First-principles data

We ran DFT-PBEsol on Ti3Nb3SnSb (R3) and found that its cell volume per atom is 18 Å3/atom.

We ran PBE+D3 on ordered K0.5Na0.5HO (Pm) and found that its min. optical phonon freq. at Γ (imag. as negative) is -266.5 cm⁻¹.